Calculated properties

compound  symmetry  system  functional  remark  result
InGa5BAs7  R3m  -1.5% uniaxial strain along [0001]  HISS  -  calculated band-gap energy 0.43 eV
wurtzite BeTe  P63mc  -1.2% biaxial strain in the (0001) plane  GFN1-xTB (tight binding)  -  total energy per atom referenced to zero strain 4.197 meV per atom; avg. in-plane stress (+ = tension) -2.677 GPa
Cu2Pt  Cmcm  -  r2SCAN meta-GGA  -  density of states within about 0.2 eV of the Fermi energy 0.279 states/eV per atom; ħω_p (directional average) 5.663 eV; product of resistivity and electron mean free path, averaged over directions 11.81 10⁻¹⁶ Ω m²
ReFePd  P3m1  -  r2SCAN meta-GGA  not the ground state; doubtful  enthalpy of formation 0.37 eV per atom